Computed values

wurtzite GaN (space group No. 186), Pt on the Ga site, charge 0, spin 3/2, about C3v symmetry, nucleus: Pt with 4 N at 2.09 to 2.10 Å, part of the defect and with the most spin; HSE06; net unpaired spin inside the atomic Voronoi polyhedron: 1.558 electrons; integrated s spin density inside the atomic PAW sphere: -0.005 electrons; atomic p spin population ρ_p (PAW sphere): 0.052 electrons; d-orbital spin population in the atom's PAW sphere: 1.286 electrons
diamond cubic Si (space group Fd-3m), Ta on Si's site, charge -1, spin 1, about Td symmetry, nucleus: Si with 4 Si at 2.36 Å, 8.05 Å from the atom with the most spin, mean of 24 alike; PBEsol on HSE06 geometries; net unpaired spin inside the atomic Voronoi polyhedron: 0.003 electrons
Si2N2O (space group Cmc21), Sb on Si's site, charge 0, spin 1/2, about C1 symmetry, nucleus: Si with 1 O at 1.64 Å and 3 N at 1.71 to 1.73 Å, 3.09 Å from the atom with the most spin; HSE06; net unpaired spin inside the atomic Voronoi polyhedron: 0.001 electrons; integrated s spin density inside the atomic PAW sphere: -0.001 electrons; atomic p spin population ρ_p (PAW sphere): -0.001 electrons; d-orbital spin population in the atom's PAW sphere: 0.001 electrons
monoclinic HfO2, interstitial Fe, charge 0, spin 1, about C1 symmetry, nucleus: Fe with 3 O at 1.96 to 2.04 Å and 4 Hf at 2.55 to 2.75 Å, part of the defect and with the most spin; DD-PBE0 on HSE06 geometries; net unpaired spin inside the atomic Voronoi polyhedron: 2.534 electrons